Simulation summary

α-Al2O3 (R-3c), interstitial Fe, charge -1, spin 1/2, about C1 symmetry | HSE06 (remark: this charge is never the stable one) | total spin population on the Al atoms -0.17 electrons | total spin population on the Fe atoms 1.21 electrons | total spin population on the O atoms -0.05 electrons
wurtzite aluminum nitride, hydrogen–hydrogen complex (H(i)–H(i)), -1 charge state, S = 1/2, near-C3v symmetry | PBEsol on HSE06 geometries (remark: this charge is never the stable one) | total spin population on the Al atoms 0.09 electrons | total spin population on the H atoms 0.45 electrons | total spin population on the N atoms 0.46 electrons